Simulation summary

C-type VP3O9 (Cc); r2SCAN+U; bulk modulus 56 GPa